With r2SCAN, we obtain for S at the coincidence interface of Ru(0001) with Al-terminated α-Al2O3(0001) (solute replacing Ru, d = 1.0 Å from the interface plane, solute density 1/0.76 nm⁻², coincidence cell 3:1, twist 30°, ε(Al2O3) = -1.6%, -1.6%) (remark: not checked against measurements; an idealized interface, with no sites tried inside the Al2O3; the cell's two interfaces act on each other across the thin layer; a lower structure may exist) a segregation energy relative to a substitutional site in bulk Ru (negative = favorable segregation) of -1.72 eV.
Calculations on a shorted PbTiO3 FeCAP (P4mm phase, (001) orientation) with RuO2-terminated SrRuO3(001) on both sides (17 cation planes thick, ending in PbO, cubic perovskite SrRuO3 strained to fit the film, abrupt single-domain model, with Ba in place of all the outermost cations at its top interface, polarized toward the top interface) with spin-polarized r2SCAN+rVV10 on geometries relaxed without spin (remark: the same calculation in HSE06 missed its lab check; carriers spilled into the film in r2SCAN+rVV10, so barriers and fields reflect a pinned band edge, not the interface) yield a Φn (P pointing away from the interface) of 1.10 eV, a φBn at the interface where P points from the film into the electrode of -0.22 eV, a Schottky barrier for holes ΦBp (P away from the contact) of 0.84 eV and a depth of the valence-band maximum below the electrode Fermi level (P toward the interface) of 2.15 eV.
Calculations on the reaction O-H* + Ru(tmm)(CO)3 → O-Ru(CO)3(tmm·H)* (Ru(tmm)(CO)3 = tricarbonyl(trimethylenemethane)ruthenium) at a full inhibitor layer of butylphosphonic acid (bound by BuPO3H2 + OH* → PC4H10O3* + H2O; 1.4 per nm²), less one molecule per cell, on model native oxide of W: a-WO3, 4.1 OH nm⁻² (lateral cell area 1.46 nm², under 10 Pa of gas) with transition-state theory on r2SCAN+rVV10 (remark: not checked against measurements; from a constrained structure, not a true saddle; one patch of a glass that a learned potential made; the product can fall back, so it assumes a further step that takes 1 s; with estimated vibrations) yield a log10(r_net / s⁻¹) per site at 150 °C, competing reactions neglected of 1.1, a log10(r_net / s⁻¹) per site at 250 °C, competing reactions neglected of -1.3 and a log10(r_net / s⁻¹) per site at 350 °C, competing reactions neglected of -3.3.
With r2SCAN ΔSCF on r2SCAN+rVV10 geometries, we obtain for a surface Zn atom (bonded to 4 O; 2.5 Å below the adsorbate-free surface's top heavy atom) beside reacted ClF3 (split into ClF2O (with O from the slab, on In) and F (on In)) on InGaZnO4 (amorphous, 6.9 surface OH per nm²) (adsorbate coverage of 0.86 per nm²) (remark: its lab check passed, but had no case like this; one small patch, and a learned potential made the glass; the surface is metastable, as it has a lower form; other products may be lower) a Zn 2p3/2 relative binding energy (substrate line set to zero) of 0.32 eV, a Zn 2p3/2 initial-state shift vs. the substrate line of 0.15 eV and a final-state (screening) contribution to the Zn 2p3/2 binding energy shift from the substrate line of 0.17 eV.
Calculations on Hf3Sb (space group I-4) (r2SCAN structure) with PBEsol yield a ρ₀λ product along a (constant mean free path approximation) of 53.3 ×10⁻¹⁶ Ω m², a ρ₀λ product along c (constant mean free path approximation) of 33.4 ×10⁻¹⁶ Ω m² and a resistivity scaling figure of merit ρλ (constant-λ approximation, from orientation-averaged σ) of 44.5 ×10⁻¹⁶ Ω m².
Calculations on tetragonal (P42/nmc) Hf0.5Zr0.5O2 with Sc on 6.25% of the cation sites and compensating vacancies on 1.56% of the O sites (clamped to the polar phase's (001) plane at -3% biaxial strain, in its own lowest orientation, one quasi-random Hf15Zr15Sc2O63 cell) with HSE06 on r2SCAN+rVV10 geometries (remark: not checked against measurements) yield a highest occupied level relative to that of the polar Pca2_1 film, aligned at the anions of -0.08 eV and a conduction-band offset relative to the polar Pca21 film (anion-aligned) of 0.43 eV.
Calculations on the Al_Si substitution in the W(110)/amorphous SiO2/W(110) sandwich containing 1.8 extra O per nm² (in amorphous SiO2, 9.5 Å from the outermost electrode layer at interface 1, site with 4 O nearest neighbours, areal density 8.8×10¹³ cm⁻²) with HSE06 (remark: one site in one model) yield a charge state adopted at the electrode's Fermi energy of -1 e, a change in the electrode's Bader electron count caused by the defect of -0.42, a length of the shortest bond formed by the Al atom, with O of 1.72 angstrom and a Bader charge of the Al atom of 2.58 e.
With r2SCAN on PBEsol geometries, we obtain for random vacancies on the Si sublattice of Rh1 Si1 (space group Pnma, no. 62) (Si-site fraction 6%, overall site fraction 3.0/100) an approximate percentage of the projected density of states at EF on Si atoms of 11 % and an approximate percentage of the projected density of states at EF on Rh atoms of 89 %.
With transition-state theory on r2SCAN+rVV10, we obtain for the reaction Hf(OtBu)4 → C16H35HfO4* + H* (by C-H scission; Hf(OtBu)4 = tetrakis(tert-butoxo)hafnium) at a full inhibitor layer of pyridine (bound by pyridine → C5H4N* + ½ H2; 4.7 per nm²), less one molecule per cell, on clean (111) facet of Cu (lateral cell area 1.48 nm², under 10 Pa of gas) (remark: not checked against measurements; assumes that the H is carried off; with estimated vibrations) a log10(r_net / s⁻¹) per site at 150 °C, competing reactions neglected of -13.1, a log10(r_net / s⁻¹) per site at 250 °C, competing reactions neglected of -11.6 and a log10(r_net / s⁻¹) per site at 350 °C, competing reactions neglected of -10.6.
Calculations on Si–Ge bond cleavage in Si(GeH3)2(OH)-GeH3 (a cluster model of SiGe) by HF2⁻ in aqueous solution (with 3 extra explicit water molecules and 1 M etchant, via an associative route) with PBE0-D3(BJ)/SMD//B3LYP-D4 (remark: this method missed its lab check; in ωB97M-V/SMD it lies below a neighboring minimum, so is no barrier from that side) yield a free energy of the H-transfer transition state TS3 relative to the isolated reactants at 25 °C of 64.2 kJ mol⁻¹.
With HSE06 on r2SCAN geometries, we obtain for an O atom (bonded to 3 In; 3.21 Å from the defect) at an O vacancy holding one H (charge +1; as H on metal; the missing O was bonded to 2 In and 1 Ga; nearest metals Ga at 2.0 Å, In at 2.4 Å, In at 2.7 Å, In at 3.1 Å and In at 3.3 Å) in amorphous In-Ga-Zn oxide (In:Ga:Zn = 10:1:1) (remark: such values missed their lab check; a learned potential made the glass) a ¹⁷O quadrupole coupling C_Q (eQV_zz/h) of 3.93 MHz.
Calculations on single-layer BN stacked on polar single-layer CuBiP2Se6 (commensurate √7×√7/1×1 stack, 19° relative rotation, matching strain applied to the polar layer, its dipole moment directed towards BN, which faces its copper side) with optB86b-vdW (remark: not checked against measurements) yield an E_VBM(BN) − E_VBM(polar layer) of -0.462 eV, a vacuum-aligned VBM of BN (vacuum taken below the polar layer) of -6.463 eV, a CBO (BN CBM minus polar-layer CBM) of 3.002 eV and an ECB of BN on the vacuum scale (zero in the vacuum beneath the polar layer) of -1.821 eV.
With optB86b-vdW, we obtain for a bilayer of H-MoSTe (Te-Mo-S from the bottom) on WSe2 midway between AbA BcB and AbA CaC stacking (site letters run upward, cations lowercase and anions uppercase, layers constrained to equal in-plane lattice constants) (remark: not checked against measurements) a Δφ (electrostatic potential in vacuum, above minus below) of -1380.0 mV.
With transition-state theory on r2SCAN+rVV10, we obtain for the etch step (*O)2SiF2 + CF4(g) → (*O)SiF3 + *OCF3 (CF4 breaking the Si-O back bond) on fluorine-terminated (0001) surface of α-quartz SiO2 (9.7 F atoms per nm²) (A_cell = 1.44 nm²) (remark: this method missed its lab check on barriers) a log₁₀[r(1 Torr, 25 °C)/s⁻¹] for reaction from the gas phase (r per free site) of -59.8, a log₁₀[r(1 Torr, 250 °C)/s⁻¹] for reaction from the gas phase (r per free site) of -33.7, a log₁₀[r(1 Torr, 600 °C)/s⁻¹] for reaction from the gas phase (r per free site) of -19.6, a common logarithm of the rate coefficient in s⁻¹ for crossing the barrier from the adsorbed state at 25 °C of -53.0 and a common logarithm of the rate coefficient in s⁻¹ for crossing the barrier from the adsorbed state at 250 °C of -25.7.
With B2GP-PLYP-D3(BJ)//ωB97X-D3(BJ), we obtain for the gas-phase dissociative electron attachment e⁻ + Ir(Me-amd)(C2H4)2 → Ir(Me-amd)(C2H4)⁻ + C2H4 (Me-amd: N,N'-dimethylacetamidinato) (remark: not checked against measurements) a reaction threshold energy from thermochemistry at 0 K of 1.42 eV.
With HSE06-D3(BJ)//r2SCAN+rVV10, we obtain for the etch step *Mg + *OH + HCl(g) → *Mg-Cl + H2O(g) (HCl turning OH into H2O; once the site has reacted with 1 HCl) on pristine MgO(100) (A_cell = 1.41 nm²) a position of the slab's lowest empty electronic level after the step and loss of any gaseous product (vacuum level set to zero) of -2.50 eV.
With rev-vdW-DF2, we obtain for ZrI adsorbed on Si-terminated ZrSi2(021) (axes c < a < b) a d(Zr_ads–Si_surf), shortest of 2.64 angstrom, a minimum Zr-Zr bond length between adsorbate and surface of 3.10 angstrom and a Zr-I bond length of the adsorbed species of 2.74 angstrom.
With HSE06 on r2SCAN geometries, we obtain for an O atom (bonded to 1 In, 1 Ga and 1 Zn; 3.53 Å from the defect) at an O vacancy holding two H (charge +2; as one H on metal and a hydroxyl; the missing O was bonded to 1 In, 2 Ga and 1 Zn; nearest metals Zn at 1.8 Å, In at 2.0 Å, Ga at 2.4 Å, Ga at 2.8 Å and Ga at 3.2 Å) in amorphous InGaZnO_x (In/Ga/Zn molar ratio 1/2/1) (remark: such values missed their lab check; a learned potential made the glass; includes a lasting rearrangement of the glass) a ¹⁷O quadrupole coupling C_Q (eQV_zz/h) of 6.02 MHz.
Calculations on the gas-phase dissociative electron attachment e⁻ + Ta(NEt)H3 → TaH3⁻ + NEt with r2SCAN-D4//ωB97X-D3(BJ) (remark: not checked against measurements) yield a reaction threshold energy from thermochemistry at 0 K of 5.45 eV.
Calculations on interstitial yttrium in diamond cubic Si (charge +1, spin 1, about C3v symmetry, nucleus: Si with 4 Si at 2.34 to 2.36 Å, 4.55 Å from the atom with the most spin, mean of 6 alike) with r2SCAN on HSE06 geometries (remark: the ground state is unsure; the isotropic part lacks core polarization) yield a Fermi-contact hyperfine coupling a for silicon-29 of -12.3 MHz and an axial component b of the ²⁹Si hyperfine tensor (A∥ = a + 2b) of -0.04 MHz.
Calculations on a Ga atom (bonded to 4 O; 2.91 Å from the defect) at an O vacancy holding one H (charge +1; as H on metal; the missing O was bonded to 1 In, 1 Ga and 2 Zn; nearest metals Zn at 1.8 Å, Zn at 2.1 Å, In at 2.5 Å, Ga at 2.9 Å and Zn at 3.4 Å) in amorphous InGaZnO_x (In/Ga/Zn molar ratio 4/2/3) with r2SCAN (remark: not checked against measurements; a learned potential made the glass; without the cell's charged background, about 0.2 eV higher per unit of positive charge; with the core hole its sign may differ) yield an initial-state gallium 1s core-electron binding energy minus its mean value in the film without defects of 0.78 eV and a ΔEB(Ga 1s, initial state) with respect to the same site in the defect-free cell of 0.25 eV.
With HSE06 ΔSCF on r2SCAN+rVV10 geometries, we obtain for a surface F atom (bonded to Al of the adsorbate; accepting an H bond from N; 0.8 Å above the adsorbate-free surface's top heavy atom) beside reacted AlMe3 (split into C2H6AlF (with F from the slab, with no bond to the surface) and CH3 (on Si)) on β-Si3N4(0001) with 6.0 F and 6.0 NH per nm² (coverage 0.67 per nm²) (remark: its lab check passed, but had no case like this; other products may be lower) a binding energy Eb of the fluorine 1s level with respect to the vacuum level of the surface without adsorbates (calibrated to one measured line) of 690.62 eV.
With r2SCAN-D4//ωB97X-D3(BJ), we obtain for the gas-phase dissociative electron attachment e⁻ + GeCl2 → GeCl + Cl⁻ (remark: not checked against measurements) a reaction threshold energy from thermochemistry at 0 K of 0.55 eV.
Calculations on Al2 Y1 (space group Fd-3m, no. 227) (Y excess of 0.2 at.%) with r2SCAN + dilute-defect thermodynamics (remark: this method missed its lab check on diffusion in compounds; a lower path may exist) yield an apparent activation energy for interstitial-mediated diffusion at 300 °C, Y interstitial, formation plus migration of 5.22 eV.